First-principles data

| Compound | Symmetry | Functional | Result |
|---|---|---|---|
| BCaIr₂Zn₂ | P4/mmm | DFT (r2SCAN) | bare conduction-electron plasma energy E_p 4.17 eV; minimum unscreened plasma energy over polarizations 3.99 eV; first (lowest) plasmon energy 14.55 eV; α_s (opaque sample) 54 %; luminous transmittance of a 10 nm thick film 38 %; spectral width of the indefinite-permittivity range 0.00 eV |
| AgMg₅ | R32 | DFT (r2SCAN) | bare conduction-electron plasma energy E_p 6.27 eV; minimum unscreened plasma energy over polarizations 6.07 eV; first (lowest) plasmon energy 10.76 eV; −ε_1/ε_2 at 633 nm 2.1; α_s (opaque sample) 17 %; luminous transmittance of a 10 nm thick film 18 % |
| Ta3Rh | Pm-3n | DFT (r2SCAN) | bare conduction-electron plasma energy E_p 3.75 eV; first (lowest) plasmon energy 10.47 eV; α_s (opaque sample) 35 %; luminous transmittance of a 10 nm thick film 10 %; interband ε_2 averaged over 800–2500 nm 56 |
| Au₃LaNi₂ | Imm2 | DFT (r2SCAN) | bare conduction-electron plasma energy E_p 2.08 eV; minimum unscreened plasma energy over polarizations 1.88 eV; first (lowest) plasmon energy 10.55 eV; −ε_1/ε_2 at 633 nm 0.15; α_s (opaque sample) 42 %; luminous transmittance of a 10 nm thick film 27 % |
| As₂NiSc₂ | P6₃/mmc | DFT (r2SCAN) | bare conduction-electron plasma energy E_p 2.11 eV; minimum unscreened plasma energy over polarizations 1.75 eV; first (lowest) plasmon energy 17.63 eV; α_s (opaque sample) 54 %; luminous transmittance of a 10 nm thick film 29 %; spectral width of the indefinite-permittivity range 0.06 eV |
| CaGePt₂Si | P4/nmm | DFT (r2SCAN) | bare conduction-electron plasma energy E_p 4.83 eV; minimum unscreened plasma energy over polarizations 2.27 eV; first (lowest) plasmon energy 16.42 eV; −ε_1/ε_2 at 633 nm 0.65; α_s (opaque sample) 36 %; luminous transmittance of a 10 nm thick film 38 % |
| Rh₂SnSr | P6₃/mmc | DFT (r2SCAN) | bare conduction-electron plasma energy E_p 3.74 eV; minimum unscreened plasma energy over polarizations 2.99 eV; first (lowest) plasmon energy 11.69 eV; −ε_1/ε_2 at 633 nm 0.31; α_s (opaque sample) 45 %; luminous transmittance of a 10 nm thick film 40 % |
| Pd₂Sc₄Zn₅ | P2/m | DFT (r2SCAN) | bare conduction-electron plasma energy E_p 3.58 eV; minimum unscreened plasma energy over polarizations 2.96 eV; first (lowest) plasmon energy 12.36 eV; −ε_1/ε_2 at 633 nm 0.74; α_s (opaque sample) 35 %; luminous transmittance of a 10 nm thick film 36 % |
| YPdSn | P-62m | DFT (r2SCAN) | bare conduction-electron plasma energy E_p 3.02 eV; minimum unscreened plasma energy over polarizations 2.55 eV; first (lowest) plasmon energy 13.84 eV; −ε_1/ε_2 at 633 nm 0.04; α_s (opaque sample) 47 %; luminous transmittance of a 10 nm thick film 28 % |
| AuMgO₆Pt₂ | Cmmm | DFT (r2SCAN) | bare conduction-electron plasma energy E_p 2.33 eV; minimum unscreened plasma energy over polarizations 1.21 eV; first (lowest) plasmon energy 1.12 eV; width of the transparent region above the plasmon frequency 1.12 eV; α_s (opaque sample) 73 %; luminous transmittance of a 10 nm thick film 71 % |
| Pa9O2N14 | P-3 | DFT (r2SCAN) | bare conduction-electron plasma energy E_p 1.20 eV; minimum unscreened plasma energy over polarizations 1.15 eV; first (lowest) plasmon energy 16.62 eV; α_s (opaque sample) 72 %; luminous transmittance of a 10 nm thick film 60 %; spectral width of the indefinite-permittivity range 0.00 eV |
| HfMnRuZr | P4mm | DFT (r2SCAN) | bare conduction-electron plasma energy E_p 4.67 eV; minimum unscreened plasma energy over polarizations 4.61 eV; first (lowest) plasmon energy 16.17 eV; α_s (opaque sample) 44 %; luminous transmittance of a 10 nm thick film 25 %; spectral width of the indefinite-permittivity range 0.00 eV |
| In₅PtRh₄ | P4/mmm | DFT (r2SCAN) | bare conduction-electron plasma energy E_p 4.80 eV; minimum unscreened plasma energy over polarizations 4.50 eV; first (lowest) plasmon energy 11.90 eV; −ε_1/ε_2 at 633 nm 0.09; α_s (opaque sample) 43 %; luminous transmittance of a 10 nm thick film 36 % |
| Fe₄V₃Zn | R-3m | DFT (r2SCAN) | bare conduction-electron plasma energy E_p 3.20 eV; first (lowest) plasmon energy 15.77 eV; α_s (opaque sample) 42 %; luminous transmittance of a 10 nm thick film 22 %; spectral width of the indefinite-permittivity range 0.00 eV; interband ε_2 averaged over 800–2500 nm 44 |
| Au₆CaPd₅ | Cmmm | DFT (r2SCAN) | bare conduction-electron plasma energy E_p 4.98 eV; minimum unscreened plasma energy over polarizations 4.18 eV; −ε_1/ε_2 at 633 nm 0.25; α_s (opaque sample) 39 %; luminous transmittance of a 10 nm thick film 30 %; spectral width of the indefinite-permittivity range 0.00 eV |
| BaInAl | C2/m | DFT (r2SCAN) | bare conduction-electron plasma energy E_p 2.03 eV; minimum unscreened plasma energy over polarizations 1.59 eV; first (lowest) plasmon energy 10.75 eV; α_s (opaque sample) 43 %; luminous transmittance of a 10 nm thick film 16 %; spectral width of the indefinite-permittivity range 0.00 eV |
| In₄La₅Pd | P4/mmm | DFT (r2SCAN) | bare conduction-electron plasma energy E_p 3.41 eV; minimum unscreened plasma energy over polarizations 2.79 eV; first (lowest) plasmon energy 11.27 eV; −ε_1/ε_2 at 633 nm 0.14; α_s (opaque sample) 41 %; luminous transmittance of a 10 nm thick film 23 % |
| Au₄Ca₃Sn | R-3m | DFT (r2SCAN) | bare conduction-electron plasma energy E_p 4.02 eV; minimum unscreened plasma energy over polarizations 3.80 eV; first (lowest) plasmon energy 11.53 eV; −ε_1/ε_2 at 633 nm 0.48; α_s (opaque sample) 34 %; luminous transmittance of a 10 nm thick film 24 % |
| AlPd₃Zn₂Zr₃ | Amm2 | DFT (r2SCAN) | bare conduction-electron plasma energy E_p 3.34 eV; minimum unscreened plasma energy over polarizations 2.06 eV; first (lowest) plasmon energy 13.96 eV; −ε_1/ε_2 at 633 nm 0.09; α_s (opaque sample) 42 %; luminous transmittance of a 10 nm thick film 20 % |
| Ga₂LaMgPd₂ | P-3m1 | DFT (r2SCAN) | bare conduction-electron plasma energy E_p 4.72 eV; minimum unscreened plasma energy over polarizations 3.74 eV; first (lowest) plasmon energy 13.10 eV; −ε_1/ε_2 at 633 nm 0.63; α_s (opaque sample) 38 %; luminous transmittance of a 10 nm thick film 35 % |
| HfZr6In5 | P2/m | DFT (r2SCAN) | bare conduction-electron plasma energy E_p 2.27 eV; minimum unscreened plasma energy over polarizations 1.99 eV; first (lowest) plasmon energy 14.40 eV; α_s (opaque sample) 43 %; luminous transmittance of a 10 nm thick film 26 %; spectral width of the indefinite-permittivity range 0.00 eV |
| Ba₂Ca₆Ir | Fm-3m | DFT (r2SCAN) | bare conduction-electron plasma energy E_p 2.39 eV; first (lowest) plasmon energy 4.55 eV; width of the transparent region above the plasmon frequency 0.00 eV; −ε_1/ε_2 at 633 nm 0.38; α_s (opaque sample) 43 %; luminous transmittance of a 10 nm thick film 47 % |
| FeMn₄Zr₅ | P4/mmm | DFT (r2SCAN) | bare conduction-electron plasma energy E_p 4.76 eV; minimum unscreened plasma energy over polarizations 3.70 eV; first (lowest) plasmon energy 16.01 eV; −ε_1/ε_2 at 633 nm 0.10; α_s (opaque sample) 41 %; luminous transmittance of a 10 nm thick film 35 % |
| Ba2Pt2Au | C2/c | DFT (r2SCAN) | bare conduction-electron plasma energy E_p 2.44 eV; minimum unscreened plasma energy over polarizations 1.83 eV; first (lowest) plasmon energy 20.22 eV; α_s (opaque sample) 54 %; luminous transmittance of a 10 nm thick film 33 %; spectral width of the indefinite-permittivity range 0.00 eV |